{"formula": "FeNi2", "sg": "#47", "case": "(110)-oriented surface, d_slab = 8.1 Å", "xc": "DFT (PBEsol)", "work function [eV]": 5.09}
{"formula": "InScGaAlO6", "sg": "#8", "xc": "DFT (PBE)", "calculated band gap [eV]": 2.75}
{"formula": "Hf2ZrTiO8", "sg": "Cmmm", "case": "neutral Ti-on-Hf antisite, 24-atom cell", "xc": "r2SCAN meta-GGA", "mean outward shift of the defect site's first shell of neighbours [Å]": -0.072, "largest shift of a host atom [Å]": 0.105}
{"formula": "ferroelectric LiNbO3", "case": "(11-20)-oriented surface, d_slab = 5.2 Å", "measured": "LiNbO3 (R3c): electron affinity 1.5 eV", "xc": "HSE06@PBE", "electron affinity [eV]": 2.07}
{"formula": "ordered Ta0.5Nb0.5", "sg": "#65", "xc": "AM05", "density of states within about 0.2 eV of the Fermi level [states/eV per atom]": 1.365, "mean Fermi velocity [10⁵ m/s]": 5.424}
{"formula": "Ga2PAs", "sg": "C2", "case": "neutral Ga vacancy (next to 2 As and 2 P), 36-atom cell, from the pure elements", "xc": "DFT (PBE)", "defect formation energy [eV]": 3.52}
{"formula": "CdI2-type MgCl2", "case": "isolated sheet, layer count 4", "xc": "PBE+D3", "ionization energy [eV]": 8.06}
{"formula": "NiGe", "case": "film with its surfaces parallel to the (001) planes, thickness ≈ 9 Å", "xc": "optB86b-vdW", "remark": "doubtful", "density of states within about 0.2 eV of the Fermi level [states/eV per atom]": 0.508}
{"formula": "ordered Si0.5Sn0.25Ge0.25", "sg": "#115", "xc": "DFT (PBE)", "volume [Å³/atom]": 24.8}
{"formula": "ordered Sn0.5Ge0.5Bi2Te4", "sg": "#12", "case": "isolated sheet, layer count 2", "xc": "rev-vdW-DF2", "ionization energy [eV]": 5.09}
{"formula": "AlInO3", "sg": "R3c", "xc": "SevenNet-l3i5+D3(BJ) (machine-learned potential)", "volume [Å³/atom]": 10.3}
{"formula": "LaAu", "sg": "#63", "case": "(010)-oriented surface, d_slab = 5.7 Å", "xc": "DFT (PBE)", "density of states within about 0.2 eV of the Fermi level [states/eV per atom]": 1.025}
{"formula": "Pt3PdGeSi3", "sg": "#6", "case": "Sb_Si defect (next to 1 Pd, 5 Pt and 2 Si), 1 of 12 replaced", "xc": "SevenNet-0 (machine-learned potential)", "substitution energy [eV]": 0.38}
{"formula": "NbWCN", "sg": "#156", "xc": "DFT (PBE)", "density of states within about 0.4 eV of the Fermi level [states/eV per atom]": 0.407}
{"formula": "RhCo2", "sg": "#164", "case": "(10-10)-oriented surface, d_slab = 9.0 Å", "xc": "PET-OMat-S (machine-learned potential)", "surface energy [J/m2]": 2.27}
{"formula": "Mg3SSeTe", "sg": "Imm2", "case": "As substituting for S, 1 in 5", "xc": "r2SCAN meta-GGA", "net spin moment of the cell [μB]": 0.996, "largest spin moment on one atom [μB]": 0.338}
{"formula": "Li6VCl8 Suzuki phase", "xc": "r2SCAN meta-GGA", "largest spin moment on one atom [μB]": 2.642}
{"formula": "ordered Ti2TaMo0.5W0.5Si4", "sg": "#38", "xc": "DFT (PBEsol)", "density of states within about 0.4 eV of the Fermi level [states/eV per atom]": 0.484, "energy of mixing from Ti2TaMoSi4 and Ti2TaWSi4 in the Pmm2 structure [meV/atom]": -0.311}
{"formula": "YNiAl", "sg": "#189", "xc": "WC", "density of states within about 0.4 eV of the Fermi level [states/eV per atom]": 0.722}
{"formula": "Hf3InN4", "sg": "Pm-3m", "case": "Sn substituting for In, 1 in 4", "xc": "DFT (PBE)", "density of states within about 0.4 eV of the Fermi level [states/eV per atom]": 0.283}
{"formula": "ZrAsBr", "sg": "#156", "case": "isolated sheet, layer count 3", "xc": "HSE06@PBE", "remark": "doubtful: differences from other cells or methods may come from unequal k-meshes, smearings or other settings", "ionization energy [eV]": 6.31}
{"formula": "Na3LiScNbN4", "sg": "#6", "xc": "DFT (PBEsol)", "density [g/cm³]": 2.916, "mean distance to the nearest neighbour [Å]": 2.169, "lattice constant a [Å]": 5.541, "lattice constant b [Å]": 3.197, "lattice constant c [Å]": 8.675, "β of the conventional cell [°]": 91.38}
{"formula": "ordered Zn0.5Cd0.5O", "case": "film with its surfaces parallel to the (110) planes, ≈9-Å-thick layer, film plane {100} in the underlying cubic frame, outermost Cd exchanged for Ca", "xc": "HSE03", "electron affinity [eV]": 3.13}
{"formula": "ordered Na0.75Li0.25S", "sg": "#187", "case": "(11-20)-oriented surface, d_slab = 8.6 Å", "xc": "DFT (PBEsol)", "mean distance to the nearest neighbour [Å]": 2.409, "distance between the film's outermost nuclei [Å]": 6.857, "shortest distance between two atoms [Å]": 2.147}
{"formula": "D022 NbAl3", "sg": "I4/mmm", "case": "(100) surface, 5.8 Å film", "xc": "PET-MAD-S 1.6 (machine-learned potential)", "surface energy [J/m2]": 2.16}
{"formula": "D022 VAl3", "sg": "#139", "xc": "DFT (PBEsol)", "mean Fermi velocity [10⁵ m/s]": 2.137}
{"formula": "Ga3AsSb2", "sg": "#156", "xc": "DFT (PBEsol)", "volume [Å³/atom]": 26.7}
{"formula": "MnPtSb", "case": "(110) film, about 11 Å thick, with Cu for the outermost Mn", "xc": "DFT (PBE)", "net moment [μB/atom]": 0.84}
{"formula": "M'-YTaO4", "sg": "P2/c", "case": "(010) surface, 10.8 Å film", "xc": "DFT (PBEsol)", "electron affinity [eV]": 3.49}
{"formula": "delta1-MoN", "case": "(11-20)-oriented surface, d_slab = 7.2 Å", "measured": "MoN (phase not stated): work function 5.33 eV (capacitor top electrode material)", "xc": "DFT (PBE)", "work function [eV]": 4.32}
{"formula": "MgTiN2", "sg": "#62", "case": "(001)-oriented surface, d_slab = 10.7 Å", "xc": "DFT (PBE)", "mean distance to the nearest neighbour [Å]": 1.963, "distance between the film's outermost nuclei [Å]": 8.987, "shortest distance between two atoms [Å]": 1.814}
{"formula": "AlB2-type ScB2", "sg": "#191", "case": "(11-20)-oriented surface, d_slab = 6.3 Å", "xc": "PET-OMat-S (machine-learned potential)", "surface energy [J/m2]": 2.84}